DFT results

At the PBEsol level, Ca2N2F (C2/c, No. 15) (biaxially strained by +1% in the (001) plane) shows a softest optical mode frequency at q = 0 (negative if unstable) of 138.3 cm-1. According to LDA, SrPtWO6 (P312) has a hole conductivity effective mass (directional harmonic mean) of 1.509 m0, a Voigt–Reuss–Hill shear modulus of 40.11 GPa, a Hill Young's modulus EH of 107.3 GPa, an elastic stiffness constant C11 of 208.8 GPa and an elastic stiffness constant C12 of 123.7 GPa. At the r2SCAN level, the Ba-Pd-Ag-Ga compound BaPdAgGa (R3m, No. 160) shows a ρ of 6.971 g/cm^3, a mean nearest-neighbour distance of 2.817 Å, an a of 4.510 Å, a lattice constant c of 17.09 Å and a mean distance between the gallium site and the 6 closest atoms of 2.663 Å. At the LDA level, Ti3Ta2NbC6 (P-3m1) shows a near-Fermi-level density of states (DOS, window half-width ≈ 0.4 eV) of 0.306 states/eV per atom. At the BEEF-vdW level, nickel platinum silver oxide (NiPtAg2O4) (P2/m, No. 10) (uniaxial strain ε = +3% along [010]) shows an energy relative to the unstrained structure of 6.470 meV/atom and a σ (uniaxial, tension positive) of 5.210 GPa. At the LDA level, K3Ag2AuCl6 (C2/m) (remark: doubtful: it includes the strain energy of another functional's geometry) shows a formation energy from the elements of -1.16 eV/atom. According to SevenNet-0 (machine-learned potential), iridium palladium silicide (Ir2PdSi2) (P4/mbm, No. 127) has an elastic stiffness constant C44 of 29.15 GPa, a Poisson's ratio (Voigt–Reuss–Hill average) of 0.436, a longitudinal wave speed cL in a polycrystal of 4.736 km s⁻¹, an aggregate shear-wave velocity VS of 1.597 km s⁻¹ and a θD^el of 224.0 K. According to LDA, silver thallium iodide (AgTlI4) (I-4, No. 82) (at 3 gigapascals) has a computed minimum direct band gap of 0.374 eV.